{"compound": "BiAl2InSb2", "space_group": "I-4m2", "method": "HSE06", "calculated least direct gap [eV]": 0.92}